DFT results

Y2PtNi3Si4 (P-4m2), neutral Y vacancy, 30-atom cell by GGA-PBEsol => DOS near E$_F$ (about ±0.4 eV) 0.488 states/eV per atom
tetragonal Sc$_2$LaO$_4$ (I4$_1$/amd, no. 141), substitutional Lu impurity at the Sc site, site fraction 1/8 by mBEEF => DOS near E$_F$ (about ±0.4 eV) 0.418 states/eV per atom
(100) orthorhombic In$_3$AsS$_2$ surface (Immm, no. 71), film 7.9 angstroms in thickness by TASK (remark: doubtful) => work function Φ 4.4 eV
tetragonal PdV$_8$ (I4/mmm, no. 139) by BEEF-vdW => DOS near E$_F$ (about ±0.4 eV) 1.204 states/eV per atom
hexagonal Hf$_5$Ge$_4$ (P6$_3$/mcm, no. 193), neutral vacancy on the Ge sublattice (8-fold site), Ge-rich limit, 36-atom supercell by N12 => formation energy E$_f$ 1.2 eV
Ti2CrRh (P4/mmm), (110) surface, 4.2 Å film by HSE12 (remark: doubtful: it includes the strain energy of another functional's geometry) => surface formation energy 2.6 J/m2
(100) tetragonal Pd$_2$Pt$_5$Mg surface (I4/mmm, no. 139), film 3.9 angstroms in thickness by HSE12 (remark: doubtful: it includes the strain energy of another functional's geometry) => surface formation energy 1.9 J/m2
monoclinic MnTiO$_4$ (P2/c, no. 13), neutral Mn antisite on the Ti site, 24 atoms per supercell by DFT-LDA (remark: not the ground state) => net magnetic moment of the simulation cell (spin only) 15 μB, largest local spin magnetic moment μ$_{spin}$ 2.657 μB
(010) monoclinic Hf$_5$ScC$_6$ surface (C2/m, no. 12), film 9.8 angstroms in thickness by r²SCAN => work function Φ 3.7 eV
(10-11) trigonal Ca$_3$N$_2$ surface (P-3m1, no. 164), film 8.9 angstroms in thickness by WC => calculated min. direct gap 1.520 eV [measured: bulk Ca3N2 (α, anti-bixbyite, Ia-3): band gap = 1.55 eV]
antifluorite Mg$_2$Ge (Fm-3m, no. 225), substitutional S impurity at the Ge site, 12.5% S-doped by r²SCAN (remark: doubtful: the moment doesn't fit the electron count, so bands are partly filled on this k-mesh) => calculated energy of the lowest unoccupied state relative to the highest occupied state 0.000 eV
rhombohedral PtMn$_3$S$_8$ (R-3m, no. 166), neutral Pt antisite on the S site (next to 3 Mn), 24 atoms per supercell by rVV10 => calculated energy of the lowest unoccupied state relative to the highest occupied state 0.168 eV
tetragonal VRbCsF$_2$Br$_4$ (I-4m2, no. 119) by LDA+U (remark: doubtful: it includes the strain energy of another functional's geometry) => Rb$_2$VF$_2$Br$_4$–Cs$_2$VF$_2$Br$_4$ mixing energy (I4/mmm endmembers as reference) 4.231 meV atom⁻¹
L12 Rh$_3$Ti, substitutional Cu impurity at the Ti site, site fraction 1/8 by r²SCAN => DOS near E$_F$ (about ±0.4 eV) 0.889 states/eV per atom
NaBeP (P-6m2), (11-20) surface, 3.7 Å film by r²SCAN => calculated energy band gap 1.5 eV
monoclinic Al$_3$CuNiPdZr$_2$Hf (Pm, no. 6) by r²SCAN => E$_f$ -0.7 eV per atom
hexagonal Fe$_6$YSi$_6$ (P6/mmm, no. 191) by r²SCAN => mean atomic volume 13 Å3/atom
trigonal Sc$_2$C (P-3m1, no. 164), substitutional Na impurity at the Sc site, site fraction 1/18 by GGA-PBEsol => energy of substitution 2.5 eV
TiRu2RhAl2 (P4mm) by MACE-MPA-0 (machine-learned potential) => mean atomic volume 14 Å3/atom
(100) tetragonal CaScTaIr2 surface (I-4m2), 6.5 Å film by optB88-vdW => DOS near E$_F$ (about ±0.2 eV) 1.010 states/eV per atom
rhombohedral RuLaBa$_2$O$_6$ (R-3, no. 148), neutral La antisite on the Ba site, 30 atoms per supercell by HSE (remark: not the ground state; doubtful) => calculated max. energy gap near E$_F$ 1.027 eV
AmOBr, sheet by HSE03 => largest local spin magnetic moment μ$_{spin}$ 5.358 μB
trigonal SbTe (P-3m1, no. 164), substitutional Pd impurity at the Sb site (site 2 of 3), site fraction 1/24 by HSE06+D3(BJ) (remark: doubtful: the moment doesn't fit the electron count, so bands are partly filled on this k-mesh) => calculated energy of the lowest unoccupied state relative to the highest occupied state 0.000 eV, net magnetic moment of the simulation cell (spin only) 2.5 μB, largest local spin magnetic moment μ$_{spin}$ 0.648 μB
chalcopyrite CuBS$_2$, substitutional Ni impurity at the B site, site fraction 1/10 by PET-OMat-S (machine-learned potential) => energy of substitution 0.5 eV